Computed values

Formula & Symmetry & System & Theory & Remark & Result \\
\hline
Sr2Nb5O9 & P4/mmm & - & r2SCAN meta-GGA & - & mass density 6.28 g/cm^3; E_compound − E_competing phases 17 meV/atom; crystal binding energy relative to isolated atoms 6.62 eV atom⁻¹; electronic density of states at the Fermi level N(EF) 0.15 per eV per atom \\
YTh3C2As2 & C2 & - & r2SCAN meta-GGA & - & volume 21.2 Å³/atom \\
α-ZrNI & - & - & rev-vdW-DF2 & - & magnetization M 0.00 μB per atom \\
La2AlI3 & P-3m1 & wavelength: 555, thickness: 200 & r2SCAN meta-GGA & - & b* (yellowness/blueness) 7; chroma C* 15; α_sol (flat surface) 71 %; T_vis (daylight, 200 nm thick film) 2 %; width of the photon-energy interval showing hyperbolic behaviour 0.47 eV; reflectance difference between polarizations at 555 nm 3 points \\
Cu3Au3Nb2Se8 & P222 & - & Boltzmann equation in r2SCAN & - & off-diagonal fraction κOD/κL at 300 K (BTE, r2SCAN) 7.70 %; mean phonon Γ/ω at 300 K (r2SCAN BTE) 4.60 %; isotropic average of the lattice thermal conductivity tensor at 300 K (Boltzmann transport, r2SCAN meta-GGA) 1.05 W/m·K \\
BaTaVO6 & Pmc2_1 & (110) surface & r2SCAN+rVV10 & - & ionisation energy 7.37 eV \\
Mn3FeNi6 & Cm & - & r2SCAN meta-GGA & the magnetic order is undecided & magnetization M 0.00 μB per atom \\
V2CrMnSi & P212121 & - & HSE06 hybrid DFT & - & calculated band gap Eg 0.00 eV \\
MnV2O6 & Pbcn & - & r2SCAN+U & without LO-TO splitting & highest phonon wavenumber at q = 0 (without LO–TO splitting) 874 1/cm \\
Li3LuAt6 & C2/m & - & r2SCAN+rVV10 & - & mass density 6.86 g/cm^3 \\
LiBa4AgRe2N8 & Pm & - & r2SCAN meta-GGA & - & mass density 6.81 g/cm^3; E_compound − E_competing phases 7 meV/atom; crystal binding energy relative to isolated atoms 4.94 eV atom⁻¹ \\
WSiP3 & P-3m1 & temperature: 300 & HSE06+D3 & - & phonon thermal conductivity in the direction of highest conductivity at 300 K from HSE06 Boltzmann transport calculations 90.00 W/m·K; average lattice thermal conductivity without isotope scattering at 300 K from the Boltzmann transport equation using HSE06 64.71 W/m·K; Γ_4ph/Γ_total of heat-carrying modes (300 K, BTE, HSE06) 6.0 %; phonon mean-free-path at a normalised accumulated thermal conductivity of 0.5 at 300 K (Peierls–Boltzmann equation, HSE06) 166.4 nm; lattice thermal conductivity along the a axis at 300 K from the Boltzmann transport equation with HSE06 90.00 W/m·K; b-axis lattice thermal conductivity at 300 K (HSE06, phonon BTE) 90.00 W/m·K \\